First-principles data

| formula | space group | case | method | peak kinetic energy of any non-PKA atom (11.9 eV recoil) [eV] | peak kinetic energy of any non-PKA atom (17.2 eV recoil) [eV] | peak kinetic energy of any non-PKA atom (20.6 eV recoil) [eV] | peak kinetic energy of any non-PKA atom (24.8 eV recoil) [eV] | peak kinetic energy of any non-PKA atom (27.1 eV recoil) [eV] | peak kinetic energy of any non-PKA atom (29.7 eV recoil) [eV] |
|---|---|---|---|---|---|---|---|---|---|
| BN | F-43m | recoiling N atom, bonded to 4 B, 184-atom cell at 0 K, kicked about 3° off [-1-1-1], 3° from pointing at a bonded neighbour, on a line that passes 0.1 Å from the B atom 1.6 Å ahead | r2SCAN molecular dynamics | 5.0 | 8.3 | 10.7 | 13.5 | 15.3 | 17.2 |